orthorhombic GeSe (external pressure of 2 GPa) was studied in N12 (remark: doubtful: it includes the strain energy of another functional's geometry), where its H − HB1 equals -32.10 meV atom⁻¹.
Within MACE-MPA-0 (machine-learned potential), InSb in P63/mmc (at 1 GPa) is found to have a H − HB1 of 24.55 meV atom⁻¹.
hexagonal SnS in No. 186 (external pressure of 1.5 GPa) was studied in PET-MAD-S 1.6 (machine-learned potential), where its H − HB1 equals 176.4 meV atom⁻¹.